According to HSE, an adatom of Au on free-standing monolayer WS2 (2H) under 4% biaxial tension (remark: such sites, shapes and spins missed their lab check) has a height of the Au atom above the sheet's outer atomic plane (charge 0) of 2.38 Å and a Bader charge of the Au atom (charge 0) of -0.07 e.